{"compound": "Ru2ScSi2(0 0 1)", "space_group": "I4/mmm, no. 139", "method": "r2SCAN meta-GGA", "adsorption energy of whole H2 in r2SCAN [eV]": -0.20}
{"compound": "Ca2Hf3O8", "space_group": "P-1", "system": "(10-2) surface", "method": "r2SCAN meta-GGA", "adsorption energy of whole H2 in r2SCAN [eV]": -0.14}
{"compound": "Sc4Se4S(0 0 1)", "space_group": "I4/m, no. 87", "method": "r2SCAN meta-GGA", "adsorption energy of whole H2 in r2SCAN [eV]": -0.16}
{"compound": "NbSc11Bi8Ca12S16(01-12)", "space_group": "P-3m1, no. 164", "method": "r2SCAN meta-GGA", "adsorption energy of whole H2 in r2SCAN [eV]": -0.29}
{"compound": "RuRh6Te8(10-10)", "space_group": "P-3m1, no. 164", "method": "r2SCAN meta-GGA", "adsorption energy of whole H2 in r2SCAN [eV]": -0.54}
{"compound": "Ti4La3O12(1 1 0)", "space_group": "Im-3, no. 204", "method": "r2SCAN meta-GGA", "adsorption energy of whole H2 in r2SCAN [eV]": -0.10}
{"compound": "ordered RhCd0.125Zn0.875Sb(1 0 1)", "space_group": "Immm, no. 71", "method": "r2SCAN meta-GGA", "adsorption energy of whole H2 in r2SCAN [eV]": -0.52}
{"compound": "RhYTe(1 1 0)", "space_group": "F-43m, no. 216", "method": "r2SCAN meta-GGA", "adsorption energy of whole H2 in r2SCAN [eV]": -0.16}
{"compound": "Ac6NiI10", "space_group": "P-1", "system": "(001) surface", "method": "r2SCAN meta-GGA", "adsorption energy of whole H2 in r2SCAN [eV]": -0.06}
{"compound": "Ga2CoMg(0 1 1)", "space_group": "Pnma, no. 62", "method": "r2SCAN meta-GGA", "adsorption energy of whole H2 in r2SCAN [eV]": -0.07}
{"compound": "NiMg3SbTe2(11-20)", "space_group": "R3m, no. 160", "method": "r2SCAN meta-GGA", "adsorption energy of whole H2 in r2SCAN [eV]": -0.50}
{"compound": "Rh4Zr3Te4", "space_group": "I-42m", "system": "(100) surface", "method": "r2SCAN meta-GGA", "adsorption energy of whole H2 in r2SCAN [eV]": -0.71}